First-principles data

Q: What does RPBE give for SiC (F-43m, cubic) (under equibiaxial tensile strain in the (110) plane, relaxed along the normal)?
A: The mean in-plane Cauchy stress at a biaxial strain of 0.8% is 4.14 GPa, the mean in-plane Cauchy stress at a biaxial strain of 2% is 9.92 GPa, the mean in-plane Cauchy stress at a biaxial strain of 4% is 18.4 GPa, the mean in-plane Cauchy stress at a biaxial strain of 6% is 25.4 GPa, the mean in-plane Cauchy stress at a biaxial strain of 8% is 31.0 GPa and the mean in-plane Cauchy stress at a biaxial strain of 10% is 35.3 GPa.